- α-cristobalite SiO2(101) with 4.9 single silanols per nm², etch step (*O)3SiF + HF(g) → (*O)2SiF2 + *OH (HF breaking the Si-O back bond; biaxially strained by -2%), 1.57 nm² cell: r2SCAN+rVV10 pre-reaction highest occupied energy level of the slab with respect to vacuum -8.26 eV, LUMO level of the slab before the etch step (E_vac = 0) -1.50 eV, difference in outward supercell dipole between the transition state and the starting surface (TS minus surface) -0.09 e Å
- clean GaN(10-10) slab, surface Ga atom (bonded to 3 N, and to O of the adsorbate; 0.1 Å above the adsorbate-free surface's top heavy atom) beside reacted RuO4 (split into O3Ru (on Ga and N) and O (on Ga)), coverage 1.01 per nm²: PBEsol ΔSCF on r2SCAN+rVV10 geometries (remark: its lab check passed, but had no case like this; other products may be lower; less sure, as electrons probably drifted into a level that the hole pulls down) gallium 2p3/2 core-electron binding energy shift (ΔCEBE) from the same level in the substrate 0.72 eV
- amorphous indium zinc oxide with an atomic In:Zn ratio of 1:5, O atom (of a hydroxyl; neighbours Zn at 1.99 Å (which has 5 O), Zn at 2.03 Å (4 O), Zn at 2.15 Å (5 O); H at 0.967 Å; 0.97 Å from the defect) at interstitial H (charge +1; as a hydroxyl; nearest metals Zn at 2.2 Å, Zn at 2.3 Å, Zn at 2.5 Å, Zn at 2.8 Å and Zn at 2.9 Å), 1 eV broadening, energy scale calibrated to ZnO's measured peak: r2SCAN with half a core hole (remark: such values missed their lab check; a learned potential made the glass) O K-edge onset energy (σ = 0.25 Mb) 532.66 eV, O K-edge absorption centroid position in the 528–548 eV window 540.19 eV, position of the 1st of 3 absorption peaks at the O K edge 536.2 eV, O K-edge absorption peak energy (2nd of 3 peaks) 539.5 eV, O K-edge XAS peak energy E_peak (3rd of 3) 541.7 eV
- InSb:Ge (F-43m, N_Ge = 4.5×10²⁰ cm⁻³, 3.12% of Sb sites), periodic array of neutral dopants, at the undoped r2SCAN+rVV10 lattice, no spin-orbit coupling: LAK on r2SCAN geometries (remark: the same calculation in HSE06 missed its lab check) optical bandgap increase with EF lowered rigidly in the undoped host bands to give the same hole count 0.399 eV, rigid-band m*_opt of the dopant-free host at matched hole concentration 0.380 m_0, unscreened plasma energy Ep for an equal density of holes in the frozen band structure of the undoped crystal 1.28 eV
- initially bare Mo(211), after adsorbing 16.5 Br per nm², 0.97 nm² cell: RPBE//r2SCAN+rVV10 (remark: a rebuilt layer, which a real surface needn't reach; r2SCAN+rVV10 missed its lab check on level shifts; r2SCAN+rVV10's magnetism here may be an artefact) Φ 5.29 eV, work function change relative to the unmodified surface 1.36 eV
- 4H-silicon carbide, substitutional Sc impurity at the Si site next to a native C interstitial, on the quasi-cubic site of Si, net spin 1 μB at charge 0 and 0 μB at charge -1, in a metastable form at charge -1: r2SCAN (remark: such energies were too low in their lab check) vertical emission energy for radiative capture of an electron by the defect in charge state 0 0.38 eV, vertical electron photoionization energy of the defect in charge state -1 1.44 eV, vertical emission energy for radiative hole capture at charge state -1 1.16 eV, vertical optical transition energy for hole ionization at q = 0 2.23 eV
- a shorted capacitor of wurtzite Al0.67Sc0.33N (0001) between Pt(111) electrodes, 8 cation planes thick, ordered alloy with zigzag chains of the rarer cation, fcc Pt strained to fit the film, abrupt single-domain model, polarized from bottom to top, with one N vacancy in the outermost layer at the bottom interface, one per 55 Å², neutral cell, planes counted from the interface that the polarization points away from: r2SCAN+rVV10 (remark: not checked against measurements) Bader charge averaged over the cations in cation plane 7 2.23 e, Bader charge averaged over the cations in cation plane 8 2.19 e
- amorphous Ta3N5 network, reaction Ta-N + CH3OH → Ta-OCH3 + H-N of one molecule with one Ta-N bond, at one 1.98 Å bond picked for a low transition state, with the attacked Ta bonded to 5 N, and the leaving N to 3 Ta at angles of 95° and 159° to the bond: r2SCAN+rVV10 (remark: a learned potential made the glass; other bonds change too) zero-point correction ΔE_ZPE for the intact molecule adjacent to the bond before reaction (vs. isolated molecule and pristine glass) 0.10 eV